Simulation summary

When intermetallic MnPt₄Zn (#123) is calculated with SOGGA11 (remark: not the ground state), the formation enthalpy is -0.34 eV/atom.
When W₂Mo₂SeTe₇ (#8) is calculated with rev-vdW-DF2, the formation enthalpy is -0.21 eV/atom.
When intermetallic CdTi₂Mo (#123) is calculated with MS-B86bl, the formation enthalpy is -0.14 eV/atom.
We ran LDA on the copper indium gallium selenide Cu₂InGaSe₄ (#82) and found that its formation enthalpy is -0.26 eV/atom.
When Mg2Hg4Se5S (P1) is calculated with LDA (remark: doubtful: it includes the strain energy of another functional's geometry), the formation enthalpy is -0.54 eV/atom.
We ran SevenNet-0 (machine-learned potential) on MnFe3 (Pmmn) and found that its formation enthalpy is 0.02 eV/atom.
We ran HSE on Sr₂CoN₂O₈ (#12) and found that its formation enthalpy is -1.30 eV/atom.
We ran rev-vdW-DF2 on Re₃S₄Te₂ (#156) and found that its formation enthalpy is -0.15 eV/atom.
When Ca₂TiSnPN₃ (#6) is calculated with MS-PBEl (remark: doubtful: it includes the strain energy of another functional's geometry), the formation enthalpy is -0.66 eV/atom.
We ran PET-OMat-S (machine-learned potential) on Ga₆AlN₂As₅ (#8) and found that its formation enthalpy is -0.24 eV/atom.
We ran MACE-MPA-0 (machine-learned potential) on W3Co3Pt2 (Pmm2) and found that its formation enthalpy is 0.10 eV/atom.
We ran r2SCAN+rVV10 on the manganese silicide Mn₃Si (#221) and found that its formation enthalpy is -0.18 eV/atom. Experiment gives Mn3Si (Fm-3m) a formation enthalpy of -114 kJ/mol (298 K).
We ran rev-vdW-DF2 on SnSi₆C₃ (#160) and found that its formation enthalpy is 0.19 eV/atom.
We ran GGA-PBEsol on BaLaBS₄ (#12) and found that its formation enthalpy is -1.61 eV/atom.
When Ta4Nb2C3 (P3m1) is calculated with HSE, the formation enthalpy is -0.75 eV/atom.
We ran SevenNet-0 (machine-learned potential) on Zr2Ga3 (Cmcm) and found that its formation enthalpy is -0.53 eV/atom.